[HSE06+BSE] BiHfLaO6 (P312) (remark: doubtful): E_B of the lowest-lying direct exciton = 0.806 eV, refractive index n at 589 nm with electron-hole interaction = 2.166
[HISS] D019 Fe3Ga (P6_3/mmc), +1.6% uniaxial strain parallel to [0001]: net magnetic moment μ = 2.22 μB per atom